Computed values

formula & symmetry & case & method & remark & result \\
\hline
monoclinic hafnia & - & Rh-for-Hf substitution (RhHf), net spin 1 μB at charge 0 and 0 μB at charge -1 & HSE & the host also self-traps holes; such barriers missed their lab check, and real ones can be far lower & Marcus barrier for hole capture in charge state -1 0.30 eV \\
transition state of the gas-phase ligand exchange Ir(acac)(CO)2 + BH3 → IrH(CO)2 + BH2OC(CH3)(CHC(CH3)(O)) & - & singlet path, step 2 of 2; acac: acetylacetonate & ωB97X-D3(BJ) & - & d(B–O) for the bond formed by the reaction 1.47 angstrom; Mayer bond order (MBO) of the B–O bond created during the reaction 0.89 \\
silicon & - & Y interstitial (Yᵢ), charge 0, spin 3/2, about Td symmetry, nucleus: Y with 10 Si at 2.56 to 2.84 Å, part of the defect and with the most spin & PBEsol on HSE06 geometries & the ground state is unsure; probably depends on the cell's size & site spin magnetisation (Voronoi-cell integration) 0.304 electrons \\
oxygen vacancy with incorporated hydrogen near the interface between amorphous SiO₂ and the amorphous InGaZnO₄ beneath it & - & 0.3 Å into the amorphous SiO2 from interface 1 & HISS & one site in one model; a nearby site is lower; a lower state of another sort isn't counted; the passivant doesn't stay bonded at the defect; its depth differs with its charge; not checked against measurements & energy required to remove the H atom to a free atom, with the Fermi level at the VBM of amorphous InGaZnO₄ 5.52 eV; energy required to remove the H atom to a free atom, with the Fermi level at midgap of amorphous InGaZnO₄ 3.75 eV \\
aqueous complexation of the [Ag(H₂O)₄]⁺ cation by the C₂H₃O₂⁻ anion to produce [Ag(C₂H₃O₂)(H₂O)₂] + 2 H₂O & - & ligand, in any protonation state: acetate & ωB97M-V/SMD//B3LYP-D4 with 12 explicit outer waters & this method missed its lab check; the method's mean absolute error on like measurements is 1.8 log units & log10 of the stability constant at 25 °C 0.0; standard-state reaction Gibbs free energy (25 °C) 0.2 kJ mol⁻¹ \\
orthorhombic CaPdCd₂ & Pnma & r2SCAN structure, axes c < a < b & r²SCAN & - & areal ballistic conductance for transport normal to the (111) plane 0.452 ×10¹⁵ S/m² \\
pair of neutral Y and Tl atoms in vacuum & - & lowest electronic state found, positive if the Tl end is positive & scalar-relativistic r2SCAN & - & μ at 0.35 Å separation -1.06 D; μ at 0.4 Å separation -4.50 D; μ at 0.45 Å separation -1.21 D; μ at 0.5 Å separation -1.84 D; μ at 0.6 Å separation -4.98 D; μ at 0.7 Å separation -5.77 D \\
amorphous In-Ga-Zn oxide (In:Ga:Zn = 1:3:6) & - & Zn atom (bonded to 4 O; 3.56 Å from the defect) at an O vacancy (charge +2; the missing O was bonded to 1 Ga and 2 Zn; nearest metals Zn at 1.9 Å, Ga at 2.4 Å, Zn at 2.5 Å, Ga at 2.8 Å and Zn at 3.6 Å) & HSE06 on r2SCAN geometries & such values missed their lab check; a learned potential made the glass & C_Q(⁶⁷Zn) 28.2 MHz \\
O-site F dopant in amorphous InGaZnO (In/Ga/Zn = 2/1/2) & - & at an O site originally bonded to Ga at 1.90 Å, Zn at 2.05 Å, Zn at 2.05 Å, Zn at 2.05 Å, Fermi level at the conduction band minimum, against ½F2 and ½O2 & HISS & a learned potential made the glass; not checked against measurements; one site in one model & charged-state formation energy (q = +1) -0.71 eV \\
breakdown of CCHCHC(O)CHC already adsorbed on rhodium (111) into CHCHC* and CCHCO* & - & - & rev-vdW-DF2 & not checked against measurements & Δ_rE for separately adsorbed species 0.11 eV \\
Ru(CH3NC(CH3)NCH2)(Me-amd)(CO)2 adsorbed on Ru/Si-terminated CsCl-type RuSi(110) & - & Me-amd: N,N'-dimethylacetamidinate & rev-vdW-DF2 & this method missed its lab check; some starts fell apart, so it may be short-lived & formation energy w.r.t. Ru(s) + CH₄(g) + NH₃(g) + H₂O(g) + H₂(g) 10.63 eV \\
2×1-reconstructed Si₀.₅Ge₀.₅(100) surface, one Cl per dimer atom & - & etch step (*Ge)(*GeCl)(*Si)SiCl → the surface without it + SiCl2(g) (SiCl2 leaving, with its neighbour's Cl), 1.22 nm² cell & r2SCAN+rVV10 & one random arrangement of the alloy; the saddle covers only part of the step & Si-Cl separation at the saddle point (bond formed in the reaction) 2.46 angstrom; interatomic Ge-Cl distance in the activated complex (bond cleaved by the reaction) 2.36 angstrom; Si–Ge distance at the saddle point, shorter of two bonds broken by the reaction 2.39 angstrom; Si–Ge distance at the saddle point, longer of two bonds broken by the reaction 3.91 angstrom; Si-Si interatomic distance at the saddle point, a bond the reaction breaks 3.36 angstrom; ω_imag at the TS, lower bound on its absolute value 61 1/cm \\